Computed values

We ran HSE06 on monoclinic KO2Rb [C2/m] (2/2 superlattice) and found that its strong optical absorption onset E_onset at 10 μm⁻¹ is 4.627 eV, its optical reflectivity at a wavelength of 589 nm is 5.472 %, its refractive index n (λ = 589 nm) is 1.611, its k (589 nm) is 0.000, its refractive index n (λ = 193 nm) is 1.622 and its k (193 nm) is 0.138. When orthorhombic AlGaTe3 [Pmm2] (2/2 superlattice) is calculated with PBE0, the strong optical absorption onset E_onset at 10 μm⁻¹ is 3.682 eV, the optical reflectivity at a wavelength of 589 nm is 19.73 %, the refractive index n (λ = 589 nm) is 2.598, the k (589 nm) is 0.000, the refractive index n (λ = 193 nm) is 2.449 and the k (193 nm) is 2.140. When Cu2GeTeSe2 [Cmc21] is calculated with N12, the strong optical absorption onset E_onset at 10 μm⁻¹ is 1.033 eV, the optical reflectivity at a wavelength of 589 nm is 36.53 %, the refractive index n (λ = 589 nm) is 3.330, the k (589 nm) is 1.496, the refractive index n (λ = 193 nm) is 2.006 and the k (193 nm) is 1.956. We ran GGA-PBEsol on monoclinic BiNb2O8Sb [Cm] (2/2 superlattice) and found that its strong optical absorption onset E_onset at 10 μm⁻¹ is 3.159 eV, its optical reflectivity at a wavelength of 589 nm is 23.65 %, its refractive index n (λ = 589 nm) is 2.893, its k (589 nm) is 0.003, its refractive index n (λ = 193 nm) is 1.706 and its k (193 nm) is 1.804. When CuAlS2 (I-42d) is measured, the refractive index is 2.4 (chalcopyrite). When chalcopyrite copper aluminum sulfide is calculated with r²SCAN, the strong optical absorption onset E_onset at 10 μm⁻¹ is 3.412 eV, the optical reflectivity at a wavelength of 589 nm is 20.75 %, the refractive index n (λ = 589 nm) is 2.673, the k (589 nm) is 0.000, the refractive index n (λ = 193 nm) is 2.725 and the k (193 nm) is 1.016. We ran r²SCAN on tetragonal FMgPSr [P4/nmm] and found that its strong optical absorption onset E_onset at 10 μm⁻¹ is 3.558 eV, its optical reflectivity at a wavelength of 589 nm is 19.43 %, its refractive index n (λ = 589 nm) is 2.576, its k (589 nm) is 0.000, its refractive index n (λ = 193 nm) is 1.055 and its k (193 nm) is 2.276. We ran mBJ on hexagonal KO2Sc [P63/mmc] and found that its strong optical absorption onset E_onset at 10 μm⁻¹ is 5.823 eV, its optical reflectivity at a wavelength of 589 nm is 8.779 %, its refractive index n (λ = 589 nm) is 1.842, its k (589 nm) is 0.000, its refractive index n (λ = 193 nm) is 2.054 and its k (193 nm) is 0.747. When AlGaS2Te [Pmm2] (2 + 2 superlattice) is calculated with HSE06, the strong optical absorption onset E_onset at 10 μm⁻¹ is 3.595 eV, the optical reflectivity at a wavelength of 589 nm is 17.95 %, the refractive index n (λ = 589 nm) is 2.470, the k (589 nm) is 0.000, the refractive index n (λ = 193 nm) is 2.719 and the k (193 nm) is 1.887.